Computed values

ClH2NdO2 [P2_1/m] was studied in hybrid DFT (HSE06), where its calculated VBM–CBM gap equals 5.4 eV.

Within DFT (r2SCAN), the (11-20) surface plane of Zr<sub>3</sub>NbAl<sub>2</sub>C<sub>2</sub> [P3m1, #156] (thickness t = 8.1 Å) is found to have a work function φ of 3.0 eV.

Within hybrid DFT (HSE06), the neutral Te<sub>Bi</sub> defect (6-fold site) in Bi<sub>2</sub>Te<sub>2</sub>S [P-1, #2] (30-atom supercell) is found to have a calculated gap between the highest occupied and lowest unoccupied levels of 0.000 eV.

IrNi<sub>6</sub>Ag<sub>5</sub> [Immm, #71] was studied in PET-OMat-S (machine-learned potential), where its bulk modulus equals 141 GPa.

When CdGeP2 (I-42d) is measured, the formation enthalpy is -97.2 kJ/mol. chalcopyrite CdGeP2 [I-42d] was studied in MS2, where its E<sub>form</sub> equals -0.1 eV/atom.

Within DFT-PBEsol, the neutral V<sub>Se</sub> defect (site 2 of 3) in Pb<sub>5</sub>SSe<sub>3</sub>Te [Cm, #8] (30-atom supercell, elemental reference states) (remark: doubtful) is found to have a defect formation energy of 1.9 eV.

Within DFT-PBEsol, a neutral Pt vacancy in FePt4Ni4 [I4/mmm] (27-atom cell, from the pure elements) is found to have a defect formation energy of 2.0 eV.

The (010) surface of CaMg2S3 [Immm] (8.1 Å film) was studied in HISS, where its E<sub>vac</sub> − E<sub>CBM</sub> equals 1.6 eV.

The (11-20) surface of KIrF6 [R-3m] (3.8 Å film) was studied in DFT (r2SCAN), where its E<sub>surf</sub> equals 0.1 J/m².

The (100) surface plane of BaIr<sub>2</sub>Sn<sub>2</sub> [I4/mmm, #139] (thickness t = 8.9 Å) was studied in BEEF-vdW, where its density of states within about 0.2 eV of the Fermi energy equals 0.559 states/eV per atom.

In<sub>2</sub>Al<sub>3</sub>P<sub>5</sub> [R3m, #160] was studied in DFT-PBEsol, where its E<sub>form</sub> equals -0.4 eV/atom.

Within N12, VIr2Te6 [C2/m] is found to have a density of states within about 0.4 eV of the Fermi energy of 0.574 states/eV per atom, a spin polarization around the Fermi energy of 25.75 % and a highest spin moment of any atom of 1.423 μB.

The (110) surface plane of Rb<sub>2</sub>LaOsO<sub>6</sub> [Fm-3m, #225] (thickness t = 9.0 Å) was studied in DFT (r2SCAN), where its work function φ equals 3.7 eV.

Within DFT (LDA), CoCuInBi [Pmc2<sub>1</sub>, #26] (remark: doubtful: it includes the strain energy of another functional's geometry) is found to have an E<sub>form</sub> of 0.2 eV/atom.

Within rVV10, a 2D sheet of HfVS<sub>2</sub>Se<sub>2</sub> [C2/m, #12] (N = 2 layers) is found to have a work function φ of 5.8 eV.

Within PBEsol+SOC, the (110) surface of Cs2RuCl6 (cesium hexachlororuthenate(IV)) [Fm-3m, #225] (3.6 Å thin film) (remark: doubtful: it includes the strain energy of another functional's geometry) is found to have an E<sub>surf</sub> of 0.1 J/m².